Relaxed structures from a DFT study of the gas-phase ligand exchange ScCp2Cl + GeH4 → ScHCp2 + GeH3Cl

They can include metastable forms and fragments. Learned potentials proposed many of the starting structures.

The products' complex (10 C, 1 Cl, 1 Ge, 14 H and 1 Sc atoms, singlet), relaxed in ωB97X-D3(BJ):
27
pbc="F F F"
Sc 0.022 0.12 -0.072
C 2.047 0.777 -1.272
H 2.601 1.655 -0.935
C 2.253 -0.551 -0.823
H 2.996 -0.874 -0.095
C 1.319 -1.387 -1.488
H 1.22 -2.466 -1.353
C 0.53 -0.575 -2.338
H -0.279 -0.917 -2.984
C 0.981 0.767 -2.203
H 0.579 1.635 -2.728
C -1.709 1.24 1.226
H -1.454 1.709 2.176
C -2.133 -0.101 1.05
H -2.268 -0.84 1.84
C -2.354 -0.312 -0.338
H -2.685 -1.244 -0.799
C -2.081 0.902 -1.014
H -2.157 1.067 -2.089
C -1.67 1.858 -0.052
H -1.379 2.89 -0.257
Cl 0.738 -2.918 3.341
Ge 0.98 -0.832 2.484
H 0.281 -1.417 1.174
H 2.505 -0.766 2.542
H 0.14 -0.102 3.53
H 0.977 0.682 1.477
